First-principles data

## CsLi2Sb [Pmmn], (100) surface, 9.5 Å film
DFT (LDA) results
remark: doubtful: it includes the strain energy of another functional's geometry
surface energy σ: 0.5 J m-2

## C14 Laves phase TaCo2, tantalum-site manganese, 1/12 substitution
DFT-HSE06 results
electronic DOS in a window of about ±0.4 eV centered on the Fermi energy: 0.406 states/eV per atom
spin polarization near E_F: 13.45 %
total spin moment per cell: 58.69 μ_B
largest on-site spin moment: 4.158 μ_B

## Sb2Se3 [P21/m], As substituting for Se (site 3 of 3), 1 in 24
DFT-r2SCAN results
remark: doubtful: the cells may differ in a second way, such as a distortion that only some of them made, so their differences needn't come from the stated change
substitution energy: 1.0 eV

## SrScAgTe2Se [Cmc21, No. 36]
r2SCAN+rVV10 results
directionally averaged hole effective mass (harmonic mean): 0.351 m_0

## AuAg [Pmma, No. 51], (001) surface plane, thickness t = 10.0 Å
DFT (LDA) results
remark: doubtful: it includes the strain energy of another functional's geometry
surface energy σ: 1.2 J m-2

## Hf2S [P63/mmc, No. 194], (11-20) surface plane, thickness t = 8.4 Å
DFT-PBEsol results
electronic DOS in a window of about ±0.2 eV centered on the Fermi energy: 0.725 states/eV per atom

## ScZr5N6 [C2/m, No. 12], (010) surface plane, thickness t = 9.6 Å
DFT-r2SCAN results
work function φ: 2.5 eV

## Th3P4-type La3Te4, neutral vacancy on the tellurium sublattice, 28-atom simulation cell, Te-rich chemical potentials
DFT-HSE06 results
remark: doubtful: it includes the strain energy of another functional's geometry
formation energy E_f: 3.4 eV

## Fe3PtPdNi7 [Pmm2], neutral Pt vacancy, 48-atom cell
r2SCAN+rVV10 results
electronic DOS in a window of about ±0.4 eV centered on the Fermi energy: 0.598 states/eV per atom
spin polarization near E_F: -54.60 %
total spin moment per cell: 62.19 μ_B
largest on-site spin moment: 3.350 μ_B

## TiRh2Al3 [P4/mmm, No. 123], (110) surface plane, thickness t = 8.3 Å
DFT-r2SCAN results
electronic DOS in a window of about ±0.2 eV centered on the Fermi energy: 0.610 states/eV per atom

## Sr3Au4Al2 [C2/m, No. 12], neutral native strontium interstitial, periodic cell with 27 atoms
r2SCAN+SOC results
electronic DOS in a window of about ±0.4 eV centered on the Fermi energy: 0.491 states/eV per atom

## 6R-TaS2 [R3m, No. 160], tantalum-site germanium (site 2 of 2), 1/8 substitution
HSE06+D3(BJ) results
electronic DOS in a window of about ±0.4 eV centered on the Fermi energy: 0.283 states/eV per atom

## AgInZrTe3 [P21/m, No. 11]
mBEEF results
remark: doubtful: it includes the strain energy of another functional's geometry
E_form: -0.6 eV atom⁻¹

## CaMg3Ge8O20 [Pm]
DFT-PBEsol results
mixing enthalpy with respect to Pbam CaGe2O5 and Pbam MgGe2O5: 4.452 meV atom⁻¹

## Zr3Sb4 [I4/mmm, No. 139], zirconium-site niobium (14-fold site), 1/15 substitution
DFT-PBEsol results
substitution energy: 1.5 eV

## Ir4Rh4Zn4Al3In [P-42m, No. 111]
DFT-PBEsol results
bulk elastic modulus: 218 GPa

## Cs2In2As2O [C2/m]
vdW-DF3-opt2 results
m_e*: 0.16 m_0

## Pd8Cu [I4/mmm, No. 139], (110) surface plane, thickness t = 17.3 Å
DFT-PBEsol results
electronic DOS in a window of about ±0.2 eV centered on the Fermi energy: 1.648 states/eV per atom

## Mo4Cr2S4AsSe7 [Pm, No. 6], short dopant–dopant distance
rVV10 results
remark: doubtful: the cells may differ in a second way, such as a distortion that only some of them made, so their differences needn't come from the stated change
E_int of the pair (< 0 for attraction): -0.675 eV

## Pd4Sn [Fdd2, No. 43], (100) surface plane, thickness t = 9.6 Å
DFT-PBEsol results
remark: doubtful: the cells may differ in a second way, such as a distortion that only some of them made, so their differences needn't come from the stated change
work function φ: 5.0 eV

## Mn5Si3-type Zr5Si3 [P63/mcm, No. 193], silicon-site cadmium, 1/12 substitution
r2SCAN+rVV10 results
electronic DOS in a window of about ±0.4 eV centered on the Fermi energy: 0.506 states/eV per atom

## ordered Hf0.5Zr0.5Zn2 [F-43m, No. 216], neutral zinc on the zirconium site, periodic cell with 24 atoms
HISS results
electronic DOS in a window of about ±0.4 eV centered on the Fermi energy: 0.554 states/eV per atom

## VCr2Mn [I4/mmm, No. 139], (100) surface plane, thickness t = 10.0 Å
r2SCAN-L results
electronic DOS in a window of about ±0.2 eV centered on the Fermi energy: 0.912 states/eV per atom

## Pb2SnS2Te [P-3m1, No. 164], (10-10) surface plane, thickness t = 11.1 Å
DFT-PBEsol results
remark: doubtful: the cell's symmetry or starting geometry may have kept it from a lower structure
surface energy σ: 0.4 J m-2

## Hf3TiS8 [R-3m]
r2SCAN+D3(BJ) results
m_e*: 0.62 m_0

## K2LiAg3V2O8 [P-4]
DFT-r2SCAN results
remark: doubtful: it relaxed to a cell whose proportions differ from the given one's by over 8%
E_form: -1.9 eV atom⁻¹

## Ta7Nb7V7C13P [R3, No. 146]
DFT-PBEsol results
electronic DOS in a window of about ±0.4 eV centered on the Fermi energy: 0.472 states/eV per atom

## Zr3RhGa5 [P-62m], (10-10) surface, 11.4 Å film
HISS results
electronic DOS in a window of about ±0.2 eV centered on the Fermi energy: 0.193 states/eV per atom

## ZrS [P4/nmm, No. 129], sulfur-site chlorine, 1/16 substitution
DFT-r2SCAN results
substitution energy: 1.5 eV

## YScGa [P4/nmm, No. 129], (100) surface plane, thickness t = 12.7 Å
SOGGA results
remark: doubtful: it includes the strain energy of another functional's geometry
surface energy σ: 1.3 J m-2

## ScCoZn [P31m, No. 157], neutral cobalt on the zinc site, periodic cell with 27 atoms
DFT-PBEsol results
electronic DOS in a window of about ±0.4 eV centered on the Fermi energy: 0.803 states/eV per atom
spin polarization near E_F: -9.28 %
total spin moment per cell: 1.898 μ_B
largest on-site spin moment: 1.052 μ_B

## ScBi3O6 [P21/c, No. 14], (010) surface plane, thickness t = 12.3 Å
HSE12s results
remark: doubtful: the cell may not be fully relaxed
theoretical band gap E_g: 3.4 eV